Formula; Case; Method; Remark; Result
rutile-type TiO2 with 1 substitutional Al on the Ti sublattice and 1 interstitial H per 8-formula-unit cell; (110) film, +2% biaxial misfit strain, most stable of the configurations tested, P1 phase, ideal rutile frame with a ≤ b; DFT-LDA; "not checked against measurements; undoped rutile TiO2 comes out much too soft; includes local shifts around the defects"; "average polar displacement of Ti along a 0.039 Å; mean polar displacement Δ_Ti along b 0.042 Å; site-averaged Ti polar displacement δc 0.080 Å"
perovskite cell of 4 SrTiO3 units with 1 of its titanium atoms replaced by hafnium; (111)-oriented film under 0% biaxial strain, space group P1, pseudocubic axes with a ≤ b ≤ c; GGA-PBEsol; "not checked against measurements; for one orientation of the dopants; omits the quantum motion that keeps real SrTiO3 non-polar; includes local shifts around the defects"; "average polar displacement of Ti along a 0.050 Å; mean polar displacement Δ_Ti along b 0.048 Å; site-averaged Ti polar displacement δc 0.085 Å"
Ruddlesden-Popper phase Sr2TiO4 with 2 Ca substituted for Sr in a cell of 4 formula units; lowest arrangement found, stress-free, space group Cm, the ideal Ruddlesden-Popper cell's axes a ≤ b; GGA-PBEsol; "not checked against measurements; its symmetry isn't settled; includes local shifts around the defects"; "average polar displacement of Ti along a 0.000 Å; mean polar displacement Δ_Ti along b 0.004 Å; site-averaged Ti polar displacement δc 0.008 Å; ionic dipole moment per unit volume from formal charges 0.7 μC/cm²"
BaTiO3 perovskite; (111) film at +2% biaxial strain, space group Cm, pseudocubic axes a ≤ b ≤ c; DFT-LDA; not checked against measurements; "average polar displacement of Ti along a 0.114 Å; mean polar displacement Δ_Ti along b 0.109 Å; site-averaged Ti polar displacement δc 0.109 Å"
Ca/Ta co-substituted rutile TiO2 (1 Ca and 2 Ta per 8 f.u., each replacing one Ti); lowest-energy configuration found, relaxed to zero stress, space group Cm, parent rutile axes with a ≤ b; r²SCAN+rVV10; "not checked against measurements; undoped rutile TiO2 comes out much too soft; includes local shifts around the defects"; "average polar displacement of Ti along a 0.072 Å; mean polar displacement Δ_Ti along b 0.072 Å; site-averaged Ti polar displacement δc 0.046 Å"
Bi/Ta co-substituted rutile TiO2 (1 Bi and 1 Ta per 8 f.u., each replacing one Ti); lowest-energy configuration found, relaxed to zero stress, space group Cm, parent rutile axes with a ≤ b; GGA-PBEsol; "not checked against measurements; undoped rutile TiO2 comes out much too soft; includes local shifts around the defects"; "average polar displacement of Ti along a 0.089 Å; mean polar displacement Δ_Ti along b 0.089 Å; site-averaged Ti polar displacement δc 0.035 Å"
CaTiO3 (perovskite, 8 f.u. cell, 1 La in place of Ca, 1 N in place of O); stress-free P1 cell, most stable ordering found, pseudocubic frame with a ≤ b ≤ c; r²SCAN+rVV10; "not checked against measurements; functionals disagree on how polar it is; includes local shifts around the defects"; "average polar displacement of Ti along a 0.014 Å; mean polar displacement Δ_Ti along b 0.034 Å; site-averaged Ti polar displacement δc 0.003 Å"
rutile TiO2 with 2 Ti replaced by Bi and 1 oxygen vacancy in a supercell of 16 formula units; lowest-energy configuration found, relaxed to zero stress, space group Cm, parent rutile axes with a ≤ b; DFT-LDA; "not checked against measurements; the rutile cell can't hold a distortion that may lower it; undoped rutile TiO2 comes out much too soft; includes local shifts around the defects"; "average polar displacement of Ti along a 0.018 Å; mean polar displacement Δ_Ti along b 0.018 Å; site-averaged Ti polar displacement δc 0.013 Å"
rutile TiO2 with 2 Ti replaced by Ga and 1 oxygen vacancy in a supercell of 8 formula units; pseudomorphic (110) film on MoO2, lowest-energy arrangement identified, space group P1, parent rutile axes, a ≤ b; GGA-PBEsol; "not checked against measurements; for one orientation of the dopants; undoped rutile TiO2 comes out much too soft; includes local shifts around the defects"; "average polar displacement of Ti along a 0.012 Å; mean polar displacement Δ_Ti along b 0.050 Å; site-averaged Ti polar displacement δc 0.061 Å"
Al-doped anatase TiO2 with 1 Al on the Ti sublattice and 1 H at interstitial sites per 16 f.u.; stress-free P1 structure, lowest-energy arrangement identified, parent anatase axes, a ≤ b; GGA-PBEsol; "not checked against measurements; includes local shifts around the defects"; "average polar displacement of Ti along a 0.009 Å; mean polar displacement Δ_Ti along b 0.009 Å; site-averaged Ti polar displacement δc 0.017 Å; ionic dipole moment per unit volume from formal charges 2.7 μC/cm²"
perovskite cell of 8 SrTiO3 units with 6 of its strontium atoms replaced by calcium; single quasirandom supercell, fully relaxed at zero pressure, P42mc phase, pseudocubic lattice parameters a ≤ b ≤ c; DFT-LDA; "not checked against measurements; the perovskite cell's tilts and polarity may come from its cation order; omits the quantum motion that keeps real SrTiO3 non-polar; includes local shifts around the defects"; "average polar displacement of Ti along a 0.000 Å; mean polar displacement Δ_Ti along b 0.000 Å; site-averaged Ti polar displacement δc 0.118 Å"
rutile TiO2 with 2 Ti replaced by Sc and 1 oxygen vacancy in a supercell of 8 formula units; (101) epilayer commensurately strained on IrO2, most stable atomic arrangement identified, sp. gr. P1, crystallographic axes of ideal rutile; r²SCAN+rVV10; "not checked against measurements; undoped rutile TiO2 comes out much too soft; includes local shifts around the defects"; "average polar displacement of Ti along a 0.049 Å; mean polar displacement Δ_Ti along b 0.047 Å; site-averaged Ti polar displacement δc 0.001 Å; ionic dipole moment per unit volume from formal charges 7.0 μC/cm²"